Calculated properties

crystal & symmetry & method & width of the hyperbolic region [eV] & mean imaginary part of the interband dielectric function from 800 to 2500 nm \\
\hline
BaPd2Ge3 & Cmcm, no. 63 & r2SCAN meta-GGA & 0.00 & 42 \\